harmonic transition-state theory on rev-vdW-DF2 gives the reaction CH3N(CH)CH* → CH3NCH* + CH* on Al/Ru-terminated RuAl(110) (remark: this method missed its lab check on barriers) a decadic logarithm of the forward rate coefficient in s⁻¹ at 200 °C of 8.0, a decadic logarithm of the forward rate coefficient in s⁻¹ at 300 °C of 8.8, a decadic logarithm of the forward rate coefficient in s⁻¹ at 400 °C of 9.4 and a common logarithm of the rate constant of the back reaction in s⁻¹ per site, at 300 °C and unit coverages of -1.7.

harmonic transition-state theory on RPBE//rev-vdW-DF2 gives MoI<sub>4</sub>* dissociation to MoI<sub>3</sub>* + I* on the (112) face of Si-terminated tetragonal MoSi<sub>2</sub> carrying 6.5 CH<sub>3</sub> per nm² (in-plane cell area 1.24 nm²) (remark: the surface itself rearranges; the layer has a lower arrangement that the search missed; the barrier may be far too high, as the path may not begin at the reactant's lowest pose; the layer rearranges into a higher form than its reference, and a lower one may exist; close to its periodic image, so may depend on the cell's size; may include a further rebuilding of the surface; getting through the layer probably has a higher barrier; may be too fast, as any rise to the separated fragments isn't counted; the reactant is unbound in this method, so this means little) a decadic logarithm of the forward rate coefficient in s⁻¹ at 200 °C of -27.4, a decadic logarithm of the forward rate coefficient in s⁻¹ at 300 °C of -20.7 and a decadic logarithm of the forward rate coefficient in s⁻¹ at 400 °C of -16.0.

harmonic transition-state theory on RPBE//rev-vdW-DF2 gives the reaction MoO2(acac)2* → MoO2(CH3C(O)CC(CH3)O)(acac)* + H* on Mo(110) precovered with 1.1 acac per nm² (1.75 nm² cell, acac: acetylacetonate) (remark: the program warned about an electronic state; the barrier may be far too high, as the path may not begin at the reactant's lowest pose; the search may have missed a lower arrangement of the layer; may be too fast, as any rise to the separated fragments isn't counted) a decadic logarithm of the forward rate coefficient in s⁻¹ at 200 °C of 7.6, a decadic logarithm of the forward rate coefficient in s⁻¹ at 300 °C of 8.6 and a decadic logarithm of the forward rate coefficient in s⁻¹ at 400 °C of 9.3.

harmonic transition-state theory on rev-vdW-DF2 gives splitting of SiI<sub>2</sub>CH<sub>3</sub>* into CH<sub>3</sub>* + SiI<sub>2</sub>* on the mixed silicon/titanium-terminated Ti<sub>5</sub>Si<sub>3</sub>(0001) surface (remark: this method missed its lab check on barriers; the program warned about an electronic state) a decadic logarithm of the forward rate coefficient in s⁻¹ at 200 °C of -2.7, a decadic logarithm of the forward rate coefficient in s⁻¹ at 300 °C of 0.1, a decadic logarithm of the forward rate coefficient in s⁻¹ at 400 °C of 2.1 and a common logarithm of the rate constant of the back reaction in s⁻¹ per site, at 300 °C and unit coverages of -5.0.

harmonic transition-state theory on r2SCAN+rVV10//rev-vdW-DF2 gives the reaction Rh(EtCp)(CO)2* → Rh(cyclo[C(CHCH3)CHCHCHCH])(CO)2* + H* on Rh(111) precovered with 7.6 CO per nm² (in-plane cell area 1.57 nm²) (remark: the same calculation in rev-vdW-DF2 missed its lab check on clean surfaces' barriers; the slab's lower magnetic state isn't used; may be too fast, as any rise to the separated fragments isn't counted) a decadic logarithm of the forward rate coefficient in s⁻¹ at 200 °C of 7.7, a decadic logarithm of the forward rate coefficient in s⁻¹ at 300 °C of 8.4 and a decadic logarithm of the forward rate coefficient in s⁻¹ at 400 °C of 8.9.

harmonic transition-state theory on RPBE//rev-vdW-DF2 predicts that the reaction Ru(C2H5)Cp(CO)2* → Ru(C2H5)(CO)2* + (Cp)* on Ru(0001) precovered with 1.9 (Cp) per nm² (in-plane cell area 1.59 nm²) (remark: DFT didn't follow the whole path; may be too fast, as any rise to the separated fragments isn't counted; the reactant is unbound in this method, so this means little) has a decadic logarithm of the forward rate coefficient in s⁻¹ at 200 °C of 0.3, a decadic logarithm of the forward rate coefficient in s⁻¹ at 300 °C of 2.5 and a decadic logarithm of the forward rate coefficient in s⁻¹ at 400 °C of 4.1.

harmonic transition-state theory on optB88-vdW//rev-vdW-DF2 predicts that the elementary step SiCl<sub>3</sub>N(C(CH<sub>3</sub>)(NCH(CH<sub>3</sub>)<sub>2</sub>))(CH(CH<sub>3</sub>)<sub>2</sub>)(ads) → SiCl<sub>2</sub>N(C(CH<sub>3</sub>)(NCH(CH<sub>3</sub>)<sub>2</sub>))(CH(CH<sub>3</sub>)<sub>2</sub>)(ads) + Cl(ads) on NiSi(010) with Ni/Si termination, indexed with axes b < a < c (remark: the same calculation in rev-vdW-DF2 missed its lab check on barriers; a lower, chelated state may have been missed) has a decadic logarithm of the forward rate coefficient in s⁻¹ at 200 °C of 6.0, a decadic logarithm of the forward rate coefficient in s⁻¹ at 300 °C of 7.1 and a decadic logarithm of the forward rate coefficient in s⁻¹ at 400 °C of 7.9.

harmonic transition-state theory on optB88-vdW//rev-vdW-DF2 predicts that the reaction Al(iPr-amd)Cl* → AlCl* + iPr-amd* on Al/Cu-terminated η2-CuAl(001) (axes b < c < a) (iPr-amd: N,N'-diisopropylacetamidinate) (remark: the same calculation in rev-vdW-DF2 missed its lab check on barriers; DFT didn't follow the whole path) has a decadic logarithm of the forward rate coefficient in s⁻¹ at 200 °C of -2.0, a decadic logarithm of the forward rate coefficient in s⁻¹ at 300 °C of 0.9, a decadic logarithm of the forward rate coefficient in s⁻¹ at 400 °C of 2.9 and a common logarithm of the rate constant of the back reaction in s⁻¹ per site, at 300 °C and unit coverages of 3.0.

harmonic transition-state theory on optB88-vdW//rev-vdW-DF2 gives the reaction IrCp(CO)2* + O* → Ir(CO)2* + cyclo[CH(O)CHCHCHCH]* on Ir(100) (remark: the same calculation in rev-vdW-DF2 missed its lab check on barriers; an adsorbate's ring lies on the surface, and has nearly left its metal; a much lower path may exist) a log10 k<sub>fwd</sub> (s⁻¹ per site, unit coverages) at 200 °C of -1.8, a log10 k<sub>fwd</sub> (s⁻¹ per site, unit coverages) at 300 °C of 0.9 and a log10 k<sub>fwd</sub> (s⁻¹ per site, unit coverages) at 400 °C of 2.9.

harmonic transition-state theory on r2SCAN+rVV10//rev-vdW-DF2 gives the reaction Al(Me-amd)Cl* → Al(Me-amd)* + Cl* on Al-terminated NiAl(100) (Me-amd: N,N'-dimethylacetamidinate) (remark: the same calculation in rev-vdW-DF2 missed its lab check on barriers) a decadic logarithm of the forward rate coefficient in s⁻¹ at 200 °C of 2.9, a decadic logarithm of the forward rate coefficient in s⁻¹ at 300 °C of 4.6, a decadic logarithm of the forward rate coefficient in s⁻¹ at 400 °C of 5.7 and a common logarithm of the rate constant of the back reaction in s⁻¹ per site, at 300 °C and unit coverages of 4.6.

harmonic transition-state theory on optB88-vdW//rev-vdW-DF2 gives the reaction SiH2Cl2* → SiHCl2* + H* on Si-terminated NbSi2(10-12) precovered with 5.2 I per nm² (1.53 nm² cell) (remark: the same calculation in rev-vdW-DF2 missed its lab check on clean surfaces' barriers; the surface itself rearranges; the layer rearranges into a higher form than its reference, and a lower one may exist; the barrier may be far too high, as the top wasn't joined to the reactant; no saddle, as the path falls straight to the products) a decadic logarithm of the forward rate coefficient in s⁻¹ at 200 °C of 6.3, a decadic logarithm of the forward rate coefficient in s⁻¹ at 300 °C of 7.2 and a decadic logarithm of the forward rate coefficient in s⁻¹ at 400 °C of 7.8.

harmonic transition-state theory on RPBE//rev-vdW-DF2 gives the reaction Ti(CH<sub>2</sub>)(CH<sub>3</sub>)* → Ti(CH<sub>3</sub>)* + CH<sub>2</sub>* on Si/Ti-terminated C54-TiSi<sub>2</sub>(131) (axes a < b < c) (remark: the saddle has no imaginary mode on a rigid slab) a decadic logarithm of the forward rate coefficient in s⁻¹ at 200 °C of 4.5, a decadic logarithm of the forward rate coefficient in s⁻¹ at 300 °C of 5.8, a decadic logarithm of the forward rate coefficient in s⁻¹ at 400 °C of 6.7 and a common logarithm of the rate constant of the back reaction in s⁻¹ per site, at 300 °C and unit coverages of 10.1.

harmonic transition-state theory on optB88-vdW//rev-vdW-DF2 gives the reaction Ni(tmeda)Cl* + Al(CH3)3Cl* → Ni(tmeda)(CH3)Cl* + Al(CH3)2Cl* on Al-terminated Ni2Al3(10-11) (tmeda: tetramethylethylenediamine) (remark: the same calculation in rev-vdW-DF2 missed its lab check on barriers) a log10 k<sub>fwd</sub> (s⁻¹ per site, unit coverages) at 200 °C of 1.3, a log10 k<sub>fwd</sub> (s⁻¹ per site, unit coverages) at 300 °C of 3.2 and a log10 k<sub>fwd</sub> (s⁻¹ per site, unit coverages) at 400 °C of 4.6.

harmonic transition-state theory on rev-vdW-DF2 gives the decomposition of SiBrI<sub>2</sub>* to SiI<sub>2</sub>* and Br* on the Sc/Si-terminated (010) surface of ScSi indexed with c < a < b (remark: this method missed its lab check on barriers; the saddle is mainly another motion than the bond's breaking; a reactant or product has no intact minimum; further bonds break past the saddle) a decadic logarithm of the forward rate coefficient in s⁻¹ at 200 °C of 12.2, a decadic logarithm of the forward rate coefficient in s⁻¹ at 300 °C of 12.2 and a decadic logarithm of the forward rate coefficient in s⁻¹ at 400 °C of 12.2.

harmonic transition-state theory on r2SCAN+rVV10//rev-vdW-DF2 predicts that the F-transfer step from adsorbed SiFCH₃ to the Pt(111) surface, SiFCH₃* → SiCH₃* + F* (remark: the same calculation in rev-vdW-DF2 missed its lab check on barriers) has a decadic logarithm of the forward rate coefficient in s⁻¹ at 200 °C of -2.5, a decadic logarithm of the forward rate coefficient in s⁻¹ at 300 °C of 0.4, a decadic logarithm of the forward rate coefficient in s⁻¹ at 400 °C of 2.2 and a common logarithm of the rate constant of the back reaction in s⁻¹ per site, at 300 °C and unit coverages of 13.1.

harmonic transition-state theory on r2SCAN+rVV10//rev-vdW-DF2 predicts that the surface reaction SiHCH<sub>3</sub>* → CH<sub>3</sub>* + SiH* on the Si termination of HfSi(210) indexed with b < c < a (remark: the same calculation in rev-vdW-DF2 missed its lab check on barriers) has a decadic logarithm of the forward rate coefficient in s⁻¹ at 200 °C of 1.5, a decadic logarithm of the forward rate coefficient in s⁻¹ at 300 °C of 3.5, a decadic logarithm of the forward rate coefficient in s⁻¹ at 400 °C of 4.9 and a common logarithm of the rate constant of the back reaction in s⁻¹ per site, at 300 °C and unit coverages of 11.6.

harmonic transition-state theory on optB88-vdW//rev-vdW-DF2 predicts that the reaction ZrCl* + H* → Zr* + HCl* on Al-terminated D023-ZrAl3(110) (remark: the same calculation in rev-vdW-DF2 missed its lab check on barriers; a lower minimum lies just before the saddle; no saddle was found on the path) has a log10 k<sub>fwd</sub> (s⁻¹ per site, unit coverages) at 200 °C of -14.5, a log10 k<sub>fwd</sub> (s⁻¹ per site, unit coverages) at 300 °C of -9.4 and a log10 k<sub>fwd</sub> (s⁻¹ per site, unit coverages) at 400 °C of -5.8.

harmonic transition-state theory on rev-vdW-DF2 gives the elementary step SiClN(C(CH<sub>3</sub>)(NCH<sub>3</sub>))(CH<sub>3</sub>)* → SiCl* + Me-amd* on CoSi<sub>2</sub>(110) with mixed Co/Si termination (Me-amd: N,N'-dimethylacetamidinate) (remark: this method missed its lab check on barriers) a decadic logarithm of the forward rate coefficient in s⁻¹ at 200 °C of 9.1, a decadic logarithm of the forward rate coefficient in s⁻¹ at 300 °C of 9.8, a decadic logarithm of the forward rate coefficient in s⁻¹ at 400 °C of 10.3 and a common logarithm of the rate constant of the back reaction in s⁻¹ per site, at 300 °C and unit coverages of 4.0.

harmonic transition-state theory on RPBE//rev-vdW-DF2 predicts that the reaction HfCpNCl* + H* → HfCpN* + HCl* on Hf/N-terminated HfN(100) (remark: only an estimate, as no saddle converged; a reactant or product has no intact minimum) has a log10 k<sub>fwd</sub> (s⁻¹ per site, unit coverages) at 200 °C of -25.5, a log10 k<sub>fwd</sub> (s⁻¹ per site, unit coverages) at 300 °C of -18.8 and a log10 k<sub>fwd</sub> (s⁻¹ per site, unit coverages) at 400 °C of -14.1.

harmonic transition-state theory on rev-vdW-DF2 predicts that the reaction Si3H8* → SiH3SiHSiH3* + H* on Co/Si-terminated CoSi(100) precovered with 3.4 CH2CHCH2 per nm² (1.17 nm² cell) (remark: this method missed its lab check on clean surfaces' barriers; the layer rearranges into a higher form than its reference, and a lower one may exist; it may split as it lands) has a decadic logarithm of the forward rate coefficient in s⁻¹ at 200 °C of 8.0, a decadic logarithm of the forward rate coefficient in s⁻¹ at 300 °C of 8.7 and a decadic logarithm of the forward rate coefficient in s⁻¹ at 400 °C of 9.2.

harmonic transition-state theory on RPBE//rev-vdW-DF2 gives the reaction Ta(NH2)Cp(CO)2* → TaCp(CO)2* + NH2* on N-terminated ε-TaN(10-11) (remark: further bonds break past the saddle) a decadic logarithm of the forward rate coefficient in s⁻¹ at 200 °C of 8.7, a decadic logarithm of the forward rate coefficient in s⁻¹ at 300 °C of 9.5 and a decadic logarithm of the forward rate coefficient in s⁻¹ at 400 °C of 10.0.

harmonic transition-state theory on rev-vdW-DF2 predicts that the reaction MoOBr2* → MoOBr* + Br* on Si-terminated Mo3Si(110) precovered with 11.8 O per nm² (1.35 nm² cell) (remark: this method missed its lab check on clean surfaces' barriers; the surface itself rearranges; the layer rearranges into a higher form than its reference, and a lower one may exist; the layer has a lower arrangement that the search missed; the saddle has no imaginary mode on a rigid slab) has a decadic logarithm of the forward rate coefficient in s⁻¹ at 200 °C of 10.5, a decadic logarithm of the forward rate coefficient in s⁻¹ at 300 °C of 10.8 and a decadic logarithm of the forward rate coefficient in s⁻¹ at 400 °C of 11.0.